a regular O atom near the interface of amorphous HfO2 on amorphous InGaZnO4, 6.5 Å into the amorphous InGaZnO4 from interface 2, total charge +1, reaction: O-H → H on another O, sought towards the channel's middle | HSE06 + transition-state theory with a kT/h prefactor (remark: one path at one site in one model; not checked against measurements) | log10 of the zero-point-corrected forward rate per second (at 125 °C): 9.9 | log10 of the zero-point-corrected forward rate per second (at 400 °C): 11.4 | log10 of the zero-point-corrected reverse rate per second (at 125 °C): 4.6 | log10 of the zero-point-corrected reverse rate per second (at 400 °C): 8.2
3C-SiC (F-43m), B on C's site, in its lowest form at each charge | HSE06 (remark: it may have changed its form; not checked against measurements) | change in formation energy at -1% strain under uniaxial stress along [110] in the most favourable orientation (charge 0): -21 meV
gaseous SiCl2Br⁻, singlet, anion of: bromodichlorosilyl radical | ωB97X-D3(BJ) | harmonic wavenumber (mode 1 of 6 in ascending order): 126 cm-1 | harmonic wavenumber (mode 2 of 6 in ascending order): 132 cm-1 | harmonic wavenumber (mode 3 of 6 in ascending order): 193 cm-1 | harmonic wavenumber (mode 4 of 6 in ascending order): 334 cm-1 | harmonic wavenumber (mode 5 of 6 in ascending order): 406 cm-1 | harmonic wavenumber (mode 6 of 6 in ascending order): 439 cm-1
Ga dangling bond (backed by three N) with added Cl near the interface of Al2SiO5 on GaN(0001), distance from interface 1 0.8 Å, within GaN, (0001) Ga-face in contact with Al₂SiO₅ | HISS (remark: one site in one model; the site was built around H, so may be tight; a lower structure may be missing; includes a wider rearrangement of the stack; not checked against measurements) | binding energy (positive if bound) relative to a free Cl atom (charge +1 before and after): -0.42 eV
B1-phase GaN with Zn occupying 12.5% and Hf occupying 12.5% of cation sites, relaxed lattice parameters and positions (zero stress), one Ga₃₆Zn₆Hf₆N₄₈ SQS, no configurational averaging | r2SCAN+rVV10 | volume per cation site: 19.61 Å³
Si dangling bond (backed by three O) with added F near the interface of SiO2 on Si(110), 4.3 Å into the a-SiO₂ from interface 2 | HSE06 (remark: one site in one model) | net spin moment (charge state 0): 0.00 μB | length of the F atom's shortest bond, to Si (charge state 0): 1.569 Å | intrinsic atomic orbital (IAO) charge of the F atom (charge state 0): -0.54 e
missing O atom near the interface of amorphous Al₂O₃ with amorphous InGa₃Zn₂O₈, z = 3.1 Å into a-Al₂O₃ (z = 0 at interface 2), bonding neighbors: 3 Al, E_F = 0 at the a-InGa₃Zn₂O₈ VBM, O₂ molecules as chemical potential reference | HISS (remark: one site in one model; not checked against measurements) | formation energy (charge +1): 1.92 eV | formation energy (charge 0): 6.19 eV
tetragonal (P42/nmc) Hf0.5Zr0.5O2 with Ba on 3.12% of the cation sites and compensating vacancies on 1.56% of the O sites, clamped to the polar phase's (001) plane at -1% biaxial strain, in its own lowest orientation, one quasi-random Zr16Hf15BaO63 cell | PBEsol (remark: not checked against measurements; the tetragonal cell is distorted, and is tetragonal only on average) | computed band gap (counting any defect levels): 3.88 eV